Calculated properties

Crystal & Symmetry & Case & Theory & Remark & Result \\
\hline
amorphous gallium-zinc oxide (2:1 Ga:Zn) & - & O atom (bonded to 1 Ga and 2 Zn; to 1 Ga and 3 Zn without the defect; 2.82 Å from the defect) at an O vacancy (charge 0; the missing O was bonded to 2 Ga and 1 Zn; nearest metals Zn at 1.5 Å, Ga at 1.6 Å, Ga at 1.8 Å, Ga at 3.1 Å and Ga at 3.3 Å) & LAK on r2SCAN geometries & such values missed their lab check; a learned potential made the glass & ¹⁷O quadrupolar coupling constant C_Q 4.00 MHz \\
amorphous In-Zn oxide (In:Zn = 1:5) & - & O atom (neighbours Zn at 1.91 Å (which has 3 O), Zn at 2.07 Å (4 O), Zn at 2.14 Å (4 O), In at 2.14 Å (5 O); 2.35 Å from the defect) at an O vacancy (charge +2; the missing O was bonded to 1 In and 3 Zn; nearest metals Zn at 1.7 Å, Zn at 1.9 Å, Zn at 2.5 Å, In at 2.7 Å and Zn at 3.3 Å) & LAK with a full core hole on r2SCAN geometries & such values missed their lab check; a learned potential made the glass; includes a lasting rearrangement of the glass & O K-edge XAS onset shift vs. the same atom in the defect-free structure 0.17 eV; centre-of-gravity shift of the O K-edge absorption spectrum with respect to the same atom in the defect-free cell -0.26 eV \\
ZrN (zirconium mononitride) & No. 225 & O diffusing interstitially & DFT (r2SCAN) & not checked against measurements & 3D migration energy barrier Em without zero-point correction 2.37 eV; ZPE-corrected migration barrier for 3D diffusion 2.33 eV \\
beta-carborundum & - & Ag dopant on a Si site, 3C polytype, charge -1, spin 1, about C3v symmetry, nucleus: Si with 4 C at 1.81 to 1.90 Å, 3.8 Å from the atom with the most spin, mean of 3 alike & DD-PBE0 on HSE06 geometries & the isotropic part lacks core polarization & ²⁹Si Fermi contact term -3.79 MHz; anisotropic ²⁹Si hyperfine constant b (A∥ = a + 2b) -0.41 MHz \\
amorphous indium-zinc oxide (1:2 In:Zn) & - & O atom (bonded to 4 Zn; 2.93 Å from the defect) at an O vacancy holding one H (charge +1; as H on metal; the missing O was bonded to 2 In and 2 Zn; nearest metals Zn at 1.9 Å, In at 2.3 Å, Zn at 2.6 Å, In at 2.7 Å and Zn at 3.1 Å) & DFT (r2SCAN) & not checked against measurements; a learned potential made the glass; without the cell's charged background, about 0.2 eV higher per unit of positive charge; with the core hole its sign may differ & initial-state contribution to the O 1s binding energy shift from the average over O atoms in the defect-free film 0.34 eV; initial-state O 1s core-level binding energy shift relative to the same atom in the defect-free structure 0.09 eV \\
reaction Ru(CH3)Cp(CO)2* → Ru(cyclo[CCHCHCHCH])(CH3)(CO)2* + H* on Ru(0001) precovered with 10.1 O per nm² & - & periodic surface cell of 1.59 square nanometres & RPBE//rev-vdW-DF2 & any barrier to entering the layer is left out & energy of the activated complex relative to the reactant in the gas phase 1.74 eV \\
amorphous phase of In-Ga-Zn-O with 2:1:3 cation stoichiometry & - & In atom (bonded to 5 O at 2.06 to 2.21 Å), sample 7, generated by quenching, no defect introduced & LAK on r2SCAN geometries & such values missed their lab check, which had only other elements; a learned potential made the glass; the sign means little, as η is near 1 & ¹¹⁵In nuclear quadrupole coupling constant (C_Q) -200 MHz \\
bilayer of GaSe-type Ga2SSe (S-Ga-Ga-Se from the bottom) on PtSe2 sliding from AbC AbbA to AbC BccB stacking & - & site letters run upward, cations lowercase and anions uppercase, layers constrained to equal in-plane lattice constants & r2SCAN+rVV10 & not checked against measurements & interlayer binding energy (in AbC AbbA stacking) 16.16 meV/Å²; ΔEs per unit cell, starting from AbC AbbA stacking 15.94 meV per unit cell; sliding barrier per area out of AbC AbbA stacking 1.362 meV Å⁻²; per-cell sliding energy barrier out of AbC BccB stacking 15.78 meV per unit cell \\
amorphous In-Ga-Zn oxide (In:Ga:Zn = 3:1:1) & - & O atom (bonded to 4 In; 2.68 Å from the defect) at an O vacancy holding two H (charge +2; as one H on metal and a hydroxyl; the missing O was bonded to 3 In and 1 Zn; nearest metals In at 2.1 Å, In at 2.2 Å, Zn at 2.7 Å, In at 2.7 Å and Zn at 2.9 Å) & HSE06 on r2SCAN geometries & such values missed their lab check; a learned potential made the glass & ¹⁷O quadrupolar coupling constant C_Q 2.97 MHz \\
2-atom Ag nanocluster on W(110) with O occupying threefold hollows in a (2×1) superstructure at 50% of a monolayer & - & putative global minimum, unreacted with the surface & r2SCAN+rVV10 & this method missed its lab check & energy gain per atom on clustering of isolated adatoms (positive if clustering is favorable) 0.11 eV; energy required to detach a single atom from the cluster onto the bare surface as an isolated adatom 0.23 eV; E_f/atom, referenced to the bulk metal 0.55 eV; cluster binding energy per atom with respect to atoms in vacuum (> 0 if bound) 2.63 eV \\
*MoO2Br2 → *MoO2Br + *Br on NH*-precovered Mo(321), 12.6 NH* nm⁻² & - & periodic surface cell of 1.11 square nanometres & harmonic transition-state theory on rev-vdW-DF2 & this method missed its lab check on clean surfaces' barriers; it may split as it lands; a ligand has nearly left the adsorbed molecule; may be too fast, as any rise to the separated fragments isn't counted & log10 of the forward rate constant in s⁻¹ at 200 °C 11.0; log10 of the forward rate constant in s⁻¹ at 300 °C 11.3; log10 of the forward rate constant in s⁻¹ at 400 °C 11.4 \\
protonolysis reaction In(CH3)3(g) + CH3CH2OH(g) → In(CH3CH2O)(CH3)2(g) + CH4(g) & - & - & CCSD(T)//ωB97X-D3(BJ) & - & enthalpy of reaction at 298 K -75.5 kJ/mol \\